First-principles data

DFT-r2SCAN run on monoclinic MgTi6S12 (space group No. 12) finished: Ti 3d contribution to N(EF) in states per eV per Ti atom = 1.20, S 3p contribution to N(EF) in states per eV per S atom = 0.11
DFT-r2SCAN run on rhombohedral Cs2Pa3UO12 (space group No. 166) finished: Pa 6d contribution to N(EF) in states per eV per Pa atom = 0.013, Pa 5f contribution to N(EF) in states per eV per Pa atom = 0.23, U 6d contribution to N(EF) in states per eV per U atom = 0.006, U 5f contribution to N(EF) in states per eV per U atom = 0.27, O 2p contribution to N(EF) in states per eV per O atom = 0.65
DFT-r2SCAN run on orthorhombic CaAgAuAl2 (space group No. 44) finished: Ca 3d contribution to N(EF) in states per eV per Ca atom = 0.46, Ag 4d contribution to N(EF) in states per eV per Ag atom = 0.070, Au 5d contribution to N(EF) in states per eV per Au atom = 0.084, Al 3p contribution to N(EF) in states per eV per Al atom = 0.53
DFT-r2SCAN run on tetragonal Zr2MnIr4Si3 (space group No. 115) finished: Zr 4d contribution to N(EF) in states per eV per Zr atom = 0.89, Mn 3d contribution to N(EF) in states per eV per Mn atom = 0.42, Ir 5d contribution to N(EF) in states per eV per Ir atom = 0.26, Si 3p contribution to N(EF) in states per eV per Si atom = 0.28
DFT-r2SCAN run on rhombohedral Sr2Pt2Zn15 (space group No. 166) finished: Sr 4d contribution to N(EF) in states per eV per Sr atom = 0.59, Pt 5d contribution to N(EF) in states per eV per Pt atom = 0.19, Zn 3d contribution to N(EF) in states per eV per Zn atom = 0.007
DFT-r2SCAN run on monoclinic Sc4Ta2Al3C3 (space group No. 15) finished: Sc 3d contribution to N(EF) in states per eV per Sc atom = 0.61, Ta 5d contribution to N(EF) in states per eV per Ta atom = 0.64, Al 3p contribution to N(EF) in states per eV per Al atom = 0.34, C 2p contribution to N(EF) in states per eV per C atom = 0.11
r2SCAN+rVV10 run on cubic Y4Bi3 (space group No. 220) finished: Y 4d contribution to N(EF) in states per eV per Y atom = 0.43, Bi 6s contribution to N(EF) in states per eV per Bi atom = 0.004, Bi 6p contribution to N(EF) in states per eV per Bi atom = 0.056
DFT-r2SCAN run on hexagonal Ta2Fe3Pt (space group No. 194) finished: Ta 5d contribution to N(EF) in states per eV per Ta atom = 1.26, Fe 3d contribution to N(EF) in states per eV per Fe atom = 0.75, Pt 5d contribution to N(EF) in states per eV per Pt atom = 0.46
DFT-r2SCAN run on Zr5Sb3P (space group P63/mcm) finished: Zr 4d contribution to N(EF) in states per eV per Zr atom = 0.94, Sb 5s contribution to N(EF) in states per eV per Sb atom = 0.025, Sb 5p contribution to N(EF) in states per eV per Sb atom = 0.15, P 3p contribution to N(EF) in states per eV per P atom = 0.24
DFT-r2SCAN run on L12 Ni3Cu finished: Ni 3d contribution to N(EF) in states per eV per Ni atom = 0.90, Cu 3d contribution to N(EF) in states per eV per Cu atom = 0.23
DFT-r2SCAN run on TiCuGa (space group Immm) finished: Ti 3d contribution to N(EF) in states per eV per Ti atom = 1.17, Cu 3d contribution to N(EF) in states per eV per Cu atom = 0.15, Ga 4s contribution to N(EF) in states per eV per Ga atom = 0.012, Ga 4p contribution to N(EF) in states per eV per Ga atom = 0.22
DFT-r2SCAN run on tetragonal BaMoCoP2 (space group No. 119) finished: Ba 5d contribution to N(EF) in states per eV per Ba atom = 0.20, Mo 4d contribution to N(EF) in states per eV per Mo atom = 1.26, Co 3d contribution to N(EF) in states per eV per Co atom = 1.33, P 3p contribution to N(EF) in states per eV per P atom = 0.14